Calculated properties

When an O vacancy with added NH near the interface of amorphous SiO2 on monolayer MoS2 (1.8 Å into the amorphous SiO2 from interface 1) is calculated with r²SCAN+rVV10 (remark: one site in one model; shallow levels aren't counted), the stable charge across the gap of monolayer MoS2 is 0.00 e. When interstitial oxygen close to the interface of a-Al₂O₃ on 1L MoS₂ (0.4 Å into the monolayer MoS2 from interface 1, bonded to 1 S at charge 0, bonded to 2 Al + 1 H at charge -2) is calculated with HSE06+D3(BJ) (remark: one site in one model; shallow levels aren't counted; includes a wider rearrangement of the stack; the defect moves or rebonds away from this site), the stable charge across the gap of monolayer MoS2 is 0.00 e.